First-principles data

According to DFT (r2SCAN), the Ba-Mg-Pt compound Ba₂MgPt₂ (Immm) has an elastic constant C11 of 82.2 GPa, an elastic constant C12 of 29.0 GPa, an elastic constant C13 of 37.6 GPa, an elastic constant C22 of 47.1 GPa, an elastic constant C23 of 31.2 GPa and an elastic constant C33 of 73.4 GPa.